Simulation summary

K2Cu2TiS4 (space group P42/mcm) by HSEsol -> magnetic moment per atom 0.00 μB per atom
ScCo (space group Pm-3m) by GGA-PBE -> magnetic moment per atom 0.00 μB per atom
Os3W4Ta9S2 (space group P4mm, #99) by r²SCAN+rVV10 -> magnetic moment per atom 0.00 μB per atom
Co3Ta3C (space group Fd-3m, #227) by r2SCAN meta-GGA (remark: the magnetic order is undecided) -> magnetic moment per atom 0.61 μB per atom
Zr2BaF10 (space group C2/c, #15) by PBE0 -> magnetic moment per atom 0.00 μB per atom
AgMn2InTe4 (space group I-42m) by r²SCAN+rVV10 -> magnetic moment per atom 0.00 μB per atom
Pt5Gd (space group F-43m, #216) by GGA-PBE -> magnetic moment per atom 0.00 μB per atom
elpasolite AlLiK2F6 by PBE0 -> magnetic moment per atom 0.00 μB per atom
WK2Se4 (space group Fd-3m, #227) by r2SCAN meta-GGA -> magnetic moment per atom 0.00 μB per atom
AgCs3Cl4 (space group I-43m, #217) by r2SCAN meta-GGA -> magnetic moment per atom 0.00 μB per atom
VPrSrO4 (space group I4mm, #107) by r²SCAN+U (remark: 4f moments left out) -> magnetic moment per atom 0.00 μB per atom
Lu2SrO4 (space group Fd-3m, #227) by r²SCANh -> magnetic moment per atom 0.00 μB per atom
Mn2ZnF6 (space group Immm, #71) by r²SCAN+rVV10 -> magnetic moment per atom 0.00 μB per atom
InBiSe3 (space group Pnma, #62) by r²SCAN+rVV10 -> magnetic moment per atom 0.00 μB per atom
Ti2PtO6 (space group P-31m, #162) by r²SCAN+rVV10 -> magnetic moment per atom 0.00 μB per atom
Cr3CsO8 (space group P-3m1, #164) by HSE06 hybrid DFT -> magnetic moment per atom 0.00 μB per atom